Calculated properties

Compound & Symmetry & Functional & Colour parameter L* & CIELAB a* & CIELAB b* (+ yellow, − blue) & C*ab \\
\hline
Y2Au6Ga & P-3m1 & r2SCAN & 88 & -4 & 10 & 11 \\